| Formula | Space group | Case | Theory | Remark | Result |
|---|---|---|---|---|---|
| MgFeSn2H6 | Amm2 | - | rev-vdW-DF2 | - | cell volume per atom 11.3 A^3/atom |
| SnZnS2 | Pm, monoclinic | - | rVV10 | - | minimum first-shell coordination distance d_min of Sn 2.676 Å; longest center-to-vertex distance in the Sn coordination polyhedron 2.701 Å |
| PbSn4Se5 | I4/mmm, tetragonal | - | PBEsol | - | lattice parameter a 4.226 Å; unit cell dimension c 29.90 Å; density 6.697 g/cm³; mean NN distance 2.964 Å; minimum first-shell coordination distance d_min of Sn 2.949 Å; longest center-to-vertex distance in the Sn coordination polyhedron 3.004 Å |
| ordered NiGe0.5Si0.5 | Pmn21, orthorhombic | - | LDA | - | cell volume per atom 12.1 A^3/atom |
| BaNiS2 | P4/nmm | +1% uniaxial strain along [110] | MS2 | - | D(E) averaged from about 0.2 eV below to about 0.2 eV above EF 0.326 states/eV per atom |
| Ag2LiScCl6 | Fm-3m, cubic | at 4.5 GPa | AM05 | - | harmonic mean of the directional hole effective masses 1.206 m₀ |
| ScB3N4 | Imm2, orthorhombic | with the lattice vectors of AlB3N4 | LDA | - | D(E) averaged from about 0.4 eV below to about 0.4 eV above EF 0.093 states/eV per atom |
| Hg2SSe | Cm | - | PBEsol | doubtful | enthalpy of formation -0.18 eV atom⁻¹ |